According to r²SCAN ΔSCF on r²SCAN+rVV10 geometries, a C atom (bonded to 3 C and Ru; one of 3 alike) of intact adsorbed (2,4-dimethylpentadienyl)(ethylcyclopentadienyl)ruthenium on hydroxylated monoclinic HfO2(-111), with 2.3 terminal OH and 2.3 bridging OH per nm² (coverage 0.76 per nm²) (remark: not checked against measurements) has a core-level C 1s binding-energy shift (relative to C bonded to 3 C and Ru in gaseous Ru(EtCp)(dmpd), a mean over 3 such atoms) of 0.01 eV, an initial-state part of the C 1s shift (relative to C bonded to 3 C and Ru in gaseous Ru(EtCp)(dmpd), a mean over 3 such atoms) of 0.82 eV and a final-state (screening) part of the C 1s shift (relative to C bonded to 3 C and Ru in gaseous Ru(EtCp)(dmpd), a mean over 3 such atoms) of -0.81 eV.

According to r²SCAN, diffusion of the pair of substitutional S and a vacancy on Si sites along the Σ5 (310)[001] symmetric tilt grain boundary in fluorite CoSi2 (remark: not checked against measurements) has an E_segr vs the same defect in bulk CoSi2 (<0 = bound) of -2.47 eV.

According to r²SCAN on r²SCAN+rVV10 geometries, one N2 molecule in amorphous Al3O3N network (at one cell's bottleneck, in a ring of 5 Al, 1 N and 4 O atoms, centred 0.92 Å from the nearest atom of the undisturbed glass, closest contact N to O 2.19 Å) (remark: not checked against measurements; a learned potential made the glass; bonds of the glass change; for the intact gas, which may also react with the glass; the gas is partly an ion, which semilocal DFT favours; one of the path's saddles is unconfirmed, so the barrier may be too low) has an overall permeation barrier along the optimal minimum-energy path (MEP) through the glass, referenced to the isolated gas species of 4.51 eV and an E_a for diffusion (highest transition state on the easiest route through the glass vs. the most stable site) of 2.54 eV.

At the r²SCAN+rVV10 level, Ti(NMe2)4 adsorbed on Ge(100)-(2×1), with one H on each dimer atom (coverage 0.78 per nm², intact) shows an adsorbate net charge from Bader analysis of 0.00 e and an adsorbate-induced shift of the vacuum level of -0.27 eV.

At the DD-PBE0 on HSE06 geometries level, a pair made of a nitrogen-on-oxygen substitution and an yttrium-on-zirconium substitution in monoclinic zirconium(IV) oxide (charge +1, spin 1/2, on the O site with 3 Zr at a mean 2.09 Å, about C1 symmetry, nucleus: Zr with 6 O at 2.07 to 2.28 Å and 1 N at 2.28 Å, 2.28 Å from the atom with the most spin) (remark: the isotropic part is numerically unsure by about 3 MHz; the isotropic part lacks core polarization) shows an a_iso(⁹¹Zr) of 8.97 MHz.

According to HSE, a pair made of a cadmium-on-gallium substitution and a fluorine-on-nitrogen substitution in gallium mononitride (GaN) (charge 0, spin 1/2, about C1 symmetry, nucleus: N with 4 Ga at 1.93 to 1.95 Å, 1.94 Å from the atom with the most spin, the higher in isotropic coupling's size of 2 such) (remark: this charge is never the stable one) has a ¹⁴N isotropic hyperfine coupling constant of 34.8 MHz, a ¹⁴N dipolar HFCC A_dip (A∥ = A_iso + 2A_dip) of 3.41 MHz, a ¹⁴N nuclear quadrupole coupling constant of -0.18 MHz, an electric field gradient asymmetry parameter of 0.88, an integrated spin magnetization in the atom's Voronoi volume of 0.077 electrons and a s-projected spin magnetization within the atom's PAW sphere of 0.012 electrons.

According to r²SCAN, a Ga atom (bonded to 5 O; 3.92 Å from the defect) at an O vacancy (charge +2; the missing O was bonded to 2 In and 1 Ga; nearest metals In at 2.3 Å, Ga at 2.3 Å, In at 2.4 Å, Ga at 3.2 Å and In at 3.4 Å) in amorphous In-Ga oxide (In:Ga = 3:1) (remark: not checked against measurements; a learned potential made the glass; includes a lasting rearrangement of the glass; without the cell's charged background, about 0.2 eV higher per unit of positive charge; with the core hole its sign may differ) has an initial-state chemical shift of the Ga 1s binding energy from its mean in the defect-free film of 0.16 eV and an initial-state Ga 1s core-level shift (CLS) from the same atom's binding energy in the pristine structure of 0.01 eV.

At the r²SCAN level, a tin-on-titanium substitution in titanium disilicide (TiSi2) (Cmcm) shows a Bader charge on Sn of 0.52 e, a Sn site moment, m(Sn) of 0 μ_B, a relaxation volume of 17.4 Å3, a shortest tin-silicon distance of 2.68 angstrom and a shortest tin-titanium distance of 3.38 angstrom.

According to G0W0@ωB97X-D3(BJ)//ωB97X-D3(BJ), gaseous InMe3(NMe3) (name: trimethyl(trimethylamine)indium) (remark: not checked against measurements) has an E_B of occupied level 14 (numbered from the HOMO, degenerate levels grouped) of 22.5 eV, an E_B of occupied level 15 (numbered from the HOMO, degenerate levels grouped) of 22.8 eV, an E_B of occupied level 16 (numbered from the HOMO, degenerate levels grouped) of 23.7 eV and an E_B of occupied level 17 (numbered from the HOMO, degenerate levels grouped) of 29.5 eV.

At the r²SCAN level, an In atom (bonded to 6 O; 2.61 Å from the defect) at interstitial H (charge -1; as a hydroxyl; nearest metals Ga at 2.5 Å, In at 2.6 Å, Ga at 2.8 Å, In at 2.9 Å and Ga at 2.9 Å) in a-InGaO (In:Ga = 1:2) (remark: not checked against measurements; a learned potential made the glass; metals trap two of the electrons, and in HSE06 such forms are almost never as stable as charge +1; includes a lasting rearrangement of the glass; without the cell's charged background, about 0.2 eV higher per unit of positive charge; with the core hole its sign may differ) shows an initial-state chemical shift of the In 1s binding energy from its mean in the defect-free film of -0.20 eV and an initial-state In 1s core-level shift (CLS) from the same atom's binding energy in the pristine structure of -0.28 eV.

According to LC-ωPBE-D3(BJ)/SMD//B3LYP-D4, the solution-phase oxidation by ClO⁻ of the Si–Si linkage in SiH(OH)2–SiH3 (a cluster mimicking silicon, with water as solvent) (3 further explicit waters, etchant at 1 mol/L, multistep oxidation) (remark: this method missed its lab check) has a Gibbs free energy of association of the separated reactants into the reactant complex at 25 °C of 15.6 kJ mol⁻¹, a ΔG_TS1 relative to the sum of the isolated reactants (Si–O bond making, T = 25 °C) of 39.6 kJ mol⁻¹, a G_rel of the intermediate (adduct, 25 °C, separated reactants as reference) of 29.5 kJ mol⁻¹, a Gibbs energy of the second transition state relative to the separated reactants (Si-O forms, Si-Si breaks and O-Cl breaks, 25 °C) of 58.7 kJ/mol and a G_rel of the product complex (25 °C, reference: infinitely separated reactants) of -509.7 kJ mol⁻¹.

At the r²SCAN molecular dynamics level, the recoil ejection of O from the surface of bare IrO2(110) (kick along the outward normal to the O atom, which has 2 O-Ir bonds to the surface and is outermost, 1.20 nm² cell at 0 K, one trajectory after a recoil of 5.914 eV) shows an atomic-sphere magnetic moment of the O at t = 6.71 fs of 0.48 μ_B, an atomic-sphere magnetic moment of the O at t = 15.31 fs of 0.95 μ_B, an atomic-sphere magnetic moment of the O at t = 27.45 fs of 1.23 μ_B, an atomic-sphere magnetic moment of the O at t = 41.66 fs of 1.39 μ_B and an atomic-sphere magnetic moment of the O at t = 65.66 fs of 1.49 μ_B.

At the HSE06 ΔSCF on r²SCAN geometries level, a pair made of a gallium-on-indium substitution and a hafnium-on-indium substitution in cubic diindium trioxide (charge +1, on the In site with 6 O at 2.18 Å and the In site with 6 O at 2.13 to 2.23 Å, atom: O with 1 Hf at 2.06 Å, 1 Ga at 2.13 Å and 2 In at 2.28 to 2.29 Å, 2.1 Å from the defect) (remark: such values missed their lab check) shows a change in oxygen 1s binding energy from its perfect-crystal value of 0.41 eV.

According to r²SCAN+rVV10, a surface Ga atom (bonded to 3 As, and to O of the adsorbate; 0.5 Å below the adsorbate-free surface's top heavy atom) beside intact adsorbed hexafluoroacetylacetone (enol) on clean In0.5Ga0.5As(110) surface (coverage 0.69 per nm²) (remark: the alloy is an ordered stand-in) has a shortest Ga-As bond distance of 2.45 angstrom, a largest bond length d(Ga–As) of 2.52 angstrom and a bond length between surface Ga and adsorbate O of 1.94 angstrom.

At the HSE06 on r²SCAN geometries level, InAlP2 (P-4m2) doped with zinc to 6.8×10²⁰ cm⁻³ (6.25% of the aluminum sites) (ordered alloy, periodic array of neutral dopants, at the undoped r2SCAN lattice, no spin-orbit coupling) (remark: not checked against measurements) shows an E_VBM − E_F (pristine host, rigid bands, equal hole concentration) of 0.219 eV and a DOS at the Fermi level in the rigid-band approximation (undoped host, same hole density) of 6.5e+21 per eV per cm³.

According to r²SCAN ΔSCF, an O atom (neighbours Ga at 1.88 Å (which has 4 O), In at 2.07 Å (4 O), Zn at 2.09 Å (4 O), Ga at 2.11 Å (5 O); 2.47 Å from the defect) at an O vacancy (charge +2; the missing O was bonded to 2 In, 1 Ga and 1 Zn; nearest metals Ga at 2.1 Å, In at 2.3 Å, Zn at 2.6 Å, In at 3.1 Å and Zn at 3.3 Å) in amorphous phase of In-Ga-Zn-O with 1:2:1 cation stoichiometry (remark: not checked against measurements; a learned potential made the glass; without the cell's charged background, about 0.2 eV higher per unit of positive charge) has an O 1s XPS binding energy shift vs. the mean over O atoms in the defect-free film of 0.84 eV.

According to rev-vdW-DF2 on r²SCAN+rVV10 geometries, the reaction Si-O + HBr → Si-Br + H-O of one molecule with one Si-O bond in amorphous MgSiO3 network (at one 1.64 Å bond picked for a low transition state, with the attacked Si bonded to 4 O, and the leaving O to 1 Si and 2 Mg at angles of 116° and 134° to the bond) (remark: the same calculation in r2SCAN+rVV10 missed its lab check on reaction energies; a learned potential made the glass; other bonds change too; the search is unsure in glasses with a metal) has an energy of the product minus that of the free molecule plus the empty glass of 1.11 eV.

According to HSE, a rhodium-on-magnesium substitution in magnesium aluminium oxide spinel (Fd-3m) has a zero-phonon line (ZPL) for electron capture at q = +1 of 4.99 eV, a Franck-Condon shift d_FC for capture of an electron by a center of charge +1 of 1.45 eV, an average phonon energy ⟨ħω⟩ for electron trapping at a defect of charge +1 of 81 meV, a lower bound on the Huang–Rhys factor S for electron capture in charge state +1 of 18.0, a classical barrier height E_b for radiationless electron capture at defect charge +1 of 2.16 eV and an emission peak energy for radiative electron capture in charge state +1 of 3.54 eV.

According to DFT-LDA, an antiparallel-stacked MgI2 bilayer (interlayer sliding, AbC AcB → AbC BaC) (sites lettered from the bottom, anions in capitals) (remark: not checked against measurements) has a shear-type domain boundary energy (Frenkel-Kontorova) of 0.446 eV/nm, a Frenkel-Kontorova tensile soliton energy of 0.733 eV/nm and a width of a tensile domain wall in the Frenkel–Kontorova model of 5.38 nm.

At the r²SCAN ΔSCF on r²SCAN+rVV10 geometries level, a C atom (bonded to 3 H and N; 2.0 Å above the adsorbate-free surface's top heavy atom; one of 2 alike) of intact adsorbed HfCp(NMe2)3 on hydroxylated anatase TiO2(001) surface (4.7 terminal OH/nm²) (coverage 0.78 per nm²) (remark: its lab check passed, but had no case like this; the real surface's full reconstruction is left out; at best metastable, as a reacted form is lower) shows a C 1s binding energy (referenced to the vacuum level of the adsorbate-free surface, calibrated to one measured line) of 290.28 eV.

At the r²SCAN level, interstitial Li in HfC (Fm-3m) (remark: not checked against measurements) shows a solution energy of Li relative to bulk Li of 3.57 eV.

According to r²SCAN+rVV10, a regular Si-O bond near the interface of amorphous Al2O3 on amorphous SiO2 (0.4 Å into the amorphous Al2O3 from interface 1, total charge 0, reaction: among the atoms of Si-O + a free H atom, a step that breaks Al-O, Al-O and Al-O and forms Al-O and O-H) (remark: one path at one site in one model; not checked against measurements) has a reactant-state energy relative to the neutral site and a H atom in vacuum of -0.22 eV and a final-state energy vs. neutral site plus a gas-phase H atom of 1.02 eV.

At the optB88-vdW//rev-vdW-DF2 level, CH3CH2I* → CH2CH2I* + H* on Ru(0001) precovered with 9.8 CO/nm² (1.02 nm² cell) (remark: not checked against measurements; an adsorbed state may be short-lived) shows a reaction energy at infinite separation of the adsorbed species of 0.85 eV.

At the r²SCAN+rVV10 with HSE06 band edges level, Ge on S's site in stibnite Sb2S3 (Pnma) (on the 4c site with 3 Sb neighbours at a mean 2.75 Å, in the growth that favours it most, with chemical potentials relative to the elements of -0.14 eV for Ge and -0.53 eV for S) (remark: not checked against measurements) shows an E_form at the VBM (q = +4) of -1.94 eV, an E_form at the VBM (q = +3) of -0.86 eV, an E_form at the VBM (q = +2) of -0.57 eV, an E_form at the VBM (q = +1) of 0.58 eV, an E_form at the VBM (q = 0) of 1.32 eV and an E_form at the VBM (q = -1) of 2.76 eV.

According to r²SCAN+rVV10, tetragonal (P42/nmc) HfO2 with La on 3.12% of the cation sites, Y on 3.12% of the cation sites and compensating vacancies on 1.56% of the O sites (stress-free, one quasi-random Hf30LaYO63 cell) (remark: not checked against measurements; the tetragonal cell is distorted, and is tetragonal only on average) has a computed band-gap energy (counting any defect levels) of 4.73 eV.

According to LC-ωPBE-D3(BJ)/SMD//B3LYP-D4, aqueous acid (H3O⁺) hydrolysis of the Ge-H bond in GeH2(SiH3)-H as a cluster model of SiGe (3 further explicit waters, etchant at 1 mol/L, direct path with no adduct) (remark: this method missed its lab check; the change with temperature is unreliable; ωB97M-V's barriers for Ge and SiGe are far above those from measured etch rates) has a log10(k_Eyring/s⁻¹) per bond at 80 °C with 1 mol/L etchant of -11.3 and a log10(k_Eyring/s⁻¹) per bond at 160 °C with 1 mol/L etchant of -8.4.

According to r²SCAN+rVV10//rev-vdW-DF2, cleavage of hydrogen from surface-bound CH3NHCH2CH2N(CH3)CH3, with CH3N(CH3)CH2CH2NCH3 and H both staying adsorbed, on NiAl(100) terminated by aluminum (remark: the same calculation in rev-vdW-DF2 missed its lab check) has a transition-state energy relative to the adsorbed reactant of 0.80 eV and an apparent activation energy relative to the gas-phase reactant of -1.43 eV.

According to CCSD(T) with measured sublimation enthalpies, the reaction Mo(N(CH3)2)4(g) + 24/13 SiH4(g) → Mo(s) + 24/13 SiH3N(CH3)2(g) + 24/13 HN(CH3)2(g) + 4/13 C2H6(g) + 2/13 N2(g) has an enthalpy of reaction at 298 K of -2.97 eV.

At the transition-state theory with Eckart tunneling on CCSD(T)//ωB97X-D3(BJ) level, the exchange reaction TaHI4(g) + SiH4(g) → TaH2I3(g) + SiH3I(g) (remark: not checked against measurements; its basis overbinds saddles with such heavy atoms, so the barrier is probably too low) shows a log10 k_HPL at 100 °C (k in cm³/molecule/s) of -24.8, a log10 k_HPL at 200 °C (k in cm³/molecule/s) of -22.4, a log10 k_HPL at 300 °C (k in cm³/molecule/s) of -20.8 and a log10 k_HPL at 400 °C (k in cm³/molecule/s) of -19.7.

According to r²SCAN+rVV10 on rev-vdW-DF2 geometries, an ordered monolayer of the thiol C10H5F17S (R-SH → RS* + ½ H2, R = 1H,1H,2H,2H-perfluorodecyl) on (0001) face of bare titanium (3.37 molecules per nm², 1 per cell) (remark: not checked against measurements; r2SCAN+rVV10's magnetism here may be an artefact; without spin, though the layer may be magnetic) has an average reaction energy per adsorbate (uncoated surface and gas as reference, negative = favourable) of -3.76 eV.

According to r²SCAN on r²SCAN+rVV10 geometries, one N2 molecule in amorphous Ga2O3 (at one cell's bottleneck, in a ring of 5 Ga and 5 O atoms, centred 1.68 Å from the nearest atom of the undisturbed glass, closest contact N to O 2.17 Å) (remark: not checked against measurements; a learned potential made the glass; for the intact gas, which may also react with the glass; a lower path may be missing) has an overall permeation barrier along the optimal minimum-energy path (MEP) through the glass, referenced to the isolated gas species of 4.70 eV and an E_a for diffusion (highest transition state on the easiest route through the glass vs. the most stable site) of 3.55 eV.

According to r²SCAN+rVV10//rev-vdW-DF2, the reaction Sc(N(CH3)2)3* + H* → Sc(N(CH3)2)2* + HN(CH3)2* on Sc/Si-terminated ScSi(010) (axes c < a < b) (remark: the same calculation in rev-vdW-DF2 missed its lab check; the saddle is only one stage's, and another may be higher; DFT didn't follow the whole path) has a ΔE‡ from the separately adsorbed reactants of 1.77 eV.